Simulation summary

PBEsol on rescaled r²SCAN geometries gives a free-standing 0.43 nm diameter [110] nanowire of HfN in Fm-3m (4 atoms per repeat, as Hf2N2, 300 K, current along the wire) (remark: not checked against measurements; another spin state competes) a ballistic conductance at E − EF = -0.2 eV of 0.466 G₀, a ballistic conductance at E − EF = -0.1 eV of 0.0128 G₀, a ballistic conductance at E − EF = +0.1 eV of 0.0121 G₀ and a ballistic conductance at E − EF = +0.2 eV of 0.370 G₀.

RPBE on rescaled r²SCAN geometries gives a freestanding [100]-oriented nanowire, 0.62 nm in diameter, of TaC in Fm-3m (12 atoms per repeat, as Ta6C6, 300 K, current along the wire) (remark: not checked against measurements) a ballistic conductance of 3.84 G₀, an area-normalized ballistic conductance of 0.981 ×10¹⁵ S/m², a per-area ballistic conductance ratio (G/A)/(G/A)_bulk of 1.06 and a conductivity normalised by its bulk value at the same constant τ of 0.665.

RPBE on rescaled r²SCAN geometries gives a freestanding [111]-oriented nanowire, 0.93 nm in diameter, of ScAl3 in Pm-3m (28 atoms per repeat, as Al21Sc7, 300 K, current along the wire) (remark: not checked against measurements; run without spin, though it may be magnetic) a ballistic conductance at E − EF = -0.1 eV of 1.66 G₀.

PBEsol on rescaled r²SCAN geometries predicts that a freestanding [001]-oriented nanowire, 0.76 nm in diameter, of Ni2Si in Pnma (30 atoms per repeat, as Ni20Si10, 300 K, current along the wire) (remark: not checked against measurements) has a ballistic conductance at E − EF = -0.2 eV of 2.89 G₀, a ballistic conductance at E − EF = -0.1 eV of 3.09 G₀, a ballistic conductance at E − EF = +0.1 eV of 2.99 G₀ and a ballistic conductance at E − EF = +0.2 eV of 3.39 G₀.

PBEsol on rescaled r²SCAN geometries predicts that a freestanding [110]-oriented nanowire, 0.76 nm in diameter, of Al2Pt in Fm-3m (11 atoms per repeat, as Al7Pt4, 300 K, current along the wire) (remark: not checked against measurements; very sensitive to the Fermi level; run without spin, though it may be magnetic) has a ballistic conductance of 3.44 G₀, an area-normalized ballistic conductance of 0.591 ×10¹⁵ S/m², a per-area ballistic conductance ratio (G/A)/(G/A)_bulk of 0.665 and a conductivity normalised by its bulk value at the same constant τ of 0.290.

PBEsol on rescaled r²SCAN geometries gives a freestanding [111]-oriented nanowire, 0.62 nm in diameter, of ZrN in Fm-3m (20 atoms per repeat, as Zr10N10, 300 K, current along the wire) (remark: not checked against measurements) a ballistic conductance at E − EF = -0.1 eV of 0.519 G₀.

PBEsol on rescaled r²SCAN geometries predicts that a free-standing 0.49 nm diameter [2-1-10] nanowire of Pd2Al3 in P-3m1 (5 atoms per repeat, as Al3Pd2, 300 K, current along the wire) (remark: not checked against measurements; partly reconstructed from the ideal cut) has a ballistic conductance at E − EF = -0.2 eV of 2.94 G₀, a ballistic conductance at E − EF = -0.1 eV of 3.00 G₀, a ballistic conductance at E − EF = +0.1 eV of 2.99 G₀ and a ballistic conductance at E − EF = +0.2 eV of 2.91 G₀.

RPBE on rescaled r²SCAN geometries gives a free-standing 0.65 nm diameter [0001] nanowire of Re in P63/mmc (10 atoms per repeat, 300 K, current along the wire) (remark: not checked against measurements) a ballistic conductance of 6.01 G₀, an area-normalized ballistic conductance of 1.39 ×10¹⁵ S/m², a per-area ballistic conductance ratio (G/A)/(G/A)_bulk of 0.932 and a conductivity normalised by its bulk value at the same constant τ of 0.723.